Crystal & Symmetry & Theory & Remark & Energy of mixing from La2Pd4Zn3Ge3 and La2Ni4Zn3Ge3 in the P6/mmm structure [meV/atom] \\
\hline
trigonal La₂Ni₂Pd₂Zn₃Ge₃ & No. 164 & r²SCAN & doubtful: it includes the strain energy of another functional's geometry & 23.82 \\